Computed values

Q: What does r²SCAN give for Hf2ZnGe4 (space group Cmcm)?
A: The electron occupation of the 4p subshell per germanium atom is 2.9 and the barycentre of the filled part of the Ge 4p band referenced to the Fermi energy is -4.07 eV.

Q: What does r²SCAN+U give for Sr₂MnPtO₆ (space group #87)?
A: The electron occupation of the 3d subshell per manganese atom is 4.8, the barycentre of the filled part of the Mn 3d band referenced to the Fermi energy is -4.34 eV, the electron occupation of the 5d subshell per platinum atom is 7.5, the barycentre of the filled part of the Pt 5d band referenced to the Fermi energy is -4.21 eV, the electron occupation of the 2p subshell per oxygen atom is 5.1 and the barycentre of the filled part of the O 2p band referenced to the Fermi energy is -3.03 eV.

Task: estimate the r²SCAN result for K₃Ti₂TaO₈ (space group #164).
Answer: electron occupation of the 2p subshell per oxygen atom 5.0 and centre of gravity of the occupied O 2p states with respect to the top of the valence band -1.90 eV

Task: estimate the r²SCAN result for CaNiGa₃ (space group #63).
Answer: electron occupation of the 3d subshell per nickel atom 8.9, barycentre of the filled part of the Ni 3d band referenced to the Fermi energy -1.91 eV, electron occupation of the 4s subshell per gallium atom 1.2, barycentre of the filled part of the Ga 4s band referenced to the Fermi energy -6.35 eV, electron occupation of the 4p subshell per gallium atom 2.4 and barycentre of the filled part of the Ga 4p band referenced to the Fermi energy -3.17 eV

Task: estimate the r²SCAN result for BaLa₇Mg₅Nb₃O₂₄ (space group #1).
Answer: electron occupation of the 5p subshell per barium atom 5.9, centre of gravity of the occupied Ba 5p states with respect to the top of the valence band -10.43 eV, electron occupation of the 5d subshell per lanthanum atom 1.2, centre of gravity of the occupied La 5d states with respect to the top of the valence band -2.46 eV, electron occupation of the 4f subshell per lanthanum atom 0.2 and centre of gravity of the occupied La 4f states with respect to the top of the valence band -1.56 eV

Q: What does r²SCAN give for Tm₆Cu₁₆Al₇ (space group #225)?
A: The electron occupation of the 5d subshell per thulium atom is 2.3, the barycentre of the filled part of the Tm 5d band referenced to the Fermi energy is -2.22 eV, the electron occupation of the 3d subshell per copper atom is 9.7, the barycentre of the filled part of the Cu 3d band referenced to the Fermi energy is -3.40 eV, the electron occupation of the 3p subshell per aluminum atom is 2.8 and the barycentre of the filled part of the Al 3p band referenced to the Fermi energy is -3.05 eV.

Q: What does r²SCAN give for BaMg₂IrGe (space group #123)?
A: The electron occupation of the 4p subshell per germanium atom is 3.5 and the barycentre of the filled part of the Ge 4p band referenced to the Fermi energy is -3.20 eV.

Task: estimate the r²SCAN+U+rVV10 result for Rb₃MnBr₇ (space group #127).
Answer: electron occupation of the 4p subshell per rubidium atom 6.0, centre of gravity of the occupied Rb 4p states with respect to the top of the valence band -9.50 eV, electron occupation of the 3d subshell per manganese atom 5.2, centre of gravity of the occupied Mn 3d states with respect to the top of the valence band -4.19 eV, electron occupation of the 4p subshell per bromine atom 5.5 and centre of gravity of the occupied Br 4p states with respect to the top of the valence band -1.57 eV

Q: What does r²SCAN give for Ca₂ScPd₄Sn₃ (space group #115)?
A: The electron occupation of the 3d subshell per scandium atom is 1.7, the barycentre of the filled part of the Sc 3d band referenced to the Fermi energy is -2.08 eV, the electron occupation of the 4d subshell per palladium atom is 9.4, the barycentre of the filled part of the Pd 4d band referenced to the Fermi energy is -3.38 eV, the electron occupation of the 5s subshell per tin atom is 1.5 and the barycentre of the filled part of the Sn 5s band referenced to the Fermi energy is -7.71 eV.

Task: estimate the r²SCAN result for Mg₉Si₅ (space group #155).
Answer: electron occupation of the 3p subshell per silicon atom 4.3 and centre of gravity of the occupied Si 3p states with respect to the top of the valence band -2.71 eV

Task: estimate the r²SCAN+rVV10 result for Y₄Bi₃As (space group #65).
Answer: electron occupation of the 4d subshell per yttrium atom 1.9, electron occupation of the 6s subshell per bismuth atom 1.6, barycentre of the filled part of the Bi 6s band referenced to the Fermi energy -10.82 eV, electron occupation of the 6p subshell per bismuth atom 3.9, barycentre of the filled part of the Bi 6p band referenced to the Fermi energy -2.27 eV and electron occupation of the 4s subshell per arsenic atom 1.6

Q: What does r²SCAN give for LaCu₈Zn₄ (space group #139)?
A: The electron occupation of the 3d subshell per zinc atom is 10 and the barycentre of the filled part of the Zn 3d band referenced to the Fermi energy is -7.65 eV.